Calculated properties

Crystal & System & Theory & Remark & 0/-1 trap level above the silicon valence band edge [eV] \\
\hline
three-coordinate N bonded to three Si atoms in place of a dangling-bond Si near the SiO$_2$/Si(001) boundary & 0.8 Å into the Si from interface 2 & TASK & one site in one model; the same calculation in HSE06 missed its lab check & 0.73 \\